Task: estimate the r²SCAN on r²SCAN+rVV10 geometries result for a surface Ni atom (bonded to 6 Al and 4 Ni, and to Ge of the adsorbate; 0.1 Å below the adsorbate-free surface's top heavy atom) beside reacted GeCl4 (split into Cl3Ge (on Al and Ni) and Cl (on Al and Ni)) on bare NiAl (110) substrate (1.08 nm⁻² coverage) (remark: other products may be lower).
Answer: Bader charge of Ni (ground state) -1.75 e and Bader charge of Ni (with the core hole, counting its charge) -0.96 e